formula, case, theory, remark, E_seg relative to a substitutional site in bulk Rh (negative if bound) [eV]
Ni-doped Σ3 (112)[1-10] symmetric tilt grain boundary of fcc Rh, "most favorable interstitial site, 1 solute per 0.71 nm² of boundary", r²SCAN, this method missed its lab check, 1.38